Simulation summary

In3AlGa2P3Sb3 (space group No. 157), ordered, space group P31m, 33% unlike pairs / HSEsol (remark: doubtful: it includes the strain energy of another functional's geometry) / configurational energy relative to the ordered P31m structure containing 67% unlike pairs 0.344 meV per atom
Zn3SiGe2C3S3 (space group No. 159) / DFT-LDA (remark: doubtful: it includes the strain energy of another functional's geometry) / configurational energy relative to the ordered P31m structure containing 67% unlike pairs 1.981 meV per atom